Q: What does HSE06 hybrid DFT give for an As DB [one Al, one Ga, one In back-bonded] near the Al2O3/As-terminated In0.5Ga0.5As(001) interface (0.8 Å into the In0.5Ga0.5As from interface 2, the lower As-terminated (001) face of In0.5Ga0.5As against Al2O3) (remark: one site in one model; the carrier is trapped on other atoms nearby; this method missed its lab check)?
A: The isotropic 75As hyperfine parameter at the most spin-polarized atom in charge state 0 is 403.4 MHz.